r2SCAN+rVV10 predicts that the (102) surface of NiSi3P4 (I-42m) has a χ (semilocal DFT) of 4.76 eV and a semilocal ionisation potential IP = E_vac − E_V of 5.18 eV.
r2SCAN+rVV10 gives the As1 Cd1 P1 Sn1(001) surface (I2_12_12_1, orthorhombic) (remark: about 0.5 eV less on a face of like energy) a χ (semilocal DFT) of 4.58 eV and a semilocal ionisation potential IP = E_vac − E_V of 5.12 eV.
r2SCAN+rVV10 gives the Cd2 Cu1 Ga1 Te4(110) surface (I-42m, tetragonal) a χ (semilocal DFT) of 4.29 eV and a semilocal ionisation potential IP = E_vac − E_V of 5.09 eV.
r2SCAN+rVV10 predicts that the Mn1 Mo2 S4(20-1) surface (C2/m, monoclinic) has a χ (semilocal DFT) of 4.33 eV and a semilocal ionisation potential IP = E_vac − E_V of 4.60 eV.
r2SCAN+rVV10 predicts that the weberite calcium pyroantimonate(110) surface has a χ (semilocal DFT) of 4.45 eV and a semilocal ionisation potential IP = E_vac − E_V of 7.23 eV.
r2SCAN+rVV10 gives the ordered Mg0.25Cd0.75Se(110) surface (P-43m, cubic) a χ (semilocal DFT) of 4.55 eV and a semilocal ionisation potential IP = E_vac − E_V of 6.18 eV.
r2SCAN+rVV10 predicts that the ordered CdTe0.75Se0.25(110) surface (P-43m, cubic) has a χ (semilocal DFT) of 4.47 eV and a semilocal ionisation potential IP = E_vac − E_V of 5.58 eV.
r2SCAN+rVV10 predicts that the indium(III) arsenide(110) surface has a χ (semilocal DFT) of 4.75 eV and a semilocal ionisation potential IP = E_vac − E_V of 5.03 eV. As measured, it has an electron affinity of 4.9 eV (single crystal, (110) face, photoelectric threshold minus gap) and an ionisation energy of 5.31 eV (single crystal, (110) face, 2.5e+15 carriers per cm³, 300 K, photoelectric emission).